## ZnSnO3 in Pnma, orthorhombic
PBE+D3 results
remark: doubtful: it includes the strain energy of another functional's geometry
enthalpy of formation: -1.6 eV/atom

## In3PAsSb in P3m1, trigonal
PBEsol+D3(BJ) results
enthalpy of formation: -0.1 eV/atom

## NbRhCo2 in P4/mmm, tetragonal
LDA results
remark: doubtful: it includes the strain energy of another functional's geometry
enthalpy of formation: -0.3 eV/atom

## Ti3Nb2Ru5 in P2/m
SCAN results
remark: doubtful: it includes the strain energy of another functional's geometry
enthalpy of formation: -0.6 eV/atom

## RuPd2NiSi8 in Cm, monoclinic
WC results
remark: doubtful: it includes the strain energy of another functional's geometry
enthalpy of formation: -0.3 eV/atom

## Ti3Nb2N5 in R-3m, rhombohedral
PBEsol results
enthalpy of formation: -1.6 eV/atom

## TlNb4O5F in P4/mmm, tetragonal
SevenNet-l3i5 (machine-learned potential) results
enthalpy of formation: -2.1 eV/atom

## HfNbN2 in P-3m1, trigonal
SevenNet-0 (machine-learned potential) results
enthalpy of formation: -1.4 eV/atom

## MnFePt2 in Pmmm, orthorhombic
PBEsol results
enthalpy of formation: -0.3 eV/atom

## BaCdSb2 in I4/mmm
SCAN results
remark: doubtful: it includes the strain energy of another functional's geometry
enthalpy of formation: -0.7 eV/atom

## Ir2Cl3Br3 in Pm
LDA results
remark: doubtful: it includes the strain energy of another functional's geometry
enthalpy of formation: -0.6 eV/atom

## In3AlSbAs3 in P3m1
LDA results
enthalpy of formation: -0.2 eV/atom

## YSc2Ga3N6 in Cm, monoclinic
PET-OMat-S+D3(BJ) (machine-learned potential) results
enthalpy of formation: -1.0 eV/atom

## BiInGa2O6 in R-3, rhombohedral, R-3 order with 100% unlike pairs
PBE+D3 results
enthalpy of formation: -1.6 eV/atom

## Cs2SnCoO3 in Pnma
PBE+U results
enthalpy of formation: -1.5 eV/atom

## ordered NbTe0.5Se0.5 in P3m1, trigonal
LDA results
remark: doubtful: it includes the strain energy of another functional's geometry
enthalpy of formation: -0.2 eV/atom

## MgZn6O7 in C2/m, monoclinic
r²SCAN results
remark: doubtful: it includes the strain energy of another functional's geometry
enthalpy of formation: -1.7 eV/atom

## TaNbO5 in P2/m
PBE results
enthalpy of formation: -2.8 eV/atom

## InGa5As3Sb3 in Cm, monoclinic
PBEsol results
enthalpy of formation: -0.2 eV/atom

## Zr3S2Se4 in C2/m, monoclinic
PBE results
remark: doubtful: it includes the strain energy of another functional's geometry
enthalpy of formation: -1.4 eV/atom

## Ti3CN2 in I4/mmm, tetragonal
r2SCAN+rVV10 results
remark: doubtful: it includes the strain energy of another functional's geometry
enthalpy of formation: -1.7 eV/atom

## Ta2MoO8 in Cmmm, orthorhombic
PBE results
enthalpy of formation: -2.5 eV/atom

## BiRuAl2O6 in R3, rhombohedral
PBEsol results
enthalpy of formation: -1.9 eV/atom

## PbSiO4 in Cmmm
SCAN results
enthalpy of formation: -1.7 eV/atom